Computed values

PBE0-D4//rev-vdW-DF2 predicts that solid Li2(hmds)2(C4H10O)2 (C4H10O has SMILES CCOCC) (molecular crystal, sp. gr. P-4n2, Z(primitive) = 2) (remark: the same calculation in rev-vdW-DF2 missed its lab check on differences between like compounds; melting and decomposition are ignored; this method overstates metal-organics' vapor pressures, on average over tenfold; a very soft mode may overstate the entropy and pressure) has a log10(p_vap/Pa) at 25 °C of -3.1, a log10(p_vap/Pa) at 125 °C of 2.3, a log10(p_vap/Pa) at 175 °C of 4.1, a log10(p_vap/Pa) at 225 °C of 5.5 and a temperature giving 1 Torr saturation vapor pressure over the solid of 394 K.